First-principles data

Q: What does DFT (PBE) give for rutile-type CoF2 ((001) biaxial strain, ε = -1.5%)?
A: The magnetic moment is 0.0 μB per atom.